PW91 run on CuSn, slab model of the (10-10) surface, around 7 angstroms thick, outermost tin swapped out for aluminum (remark: doubtful) finished: DOS within ~0.2 eV of E_F = 0.433 states/eV per atom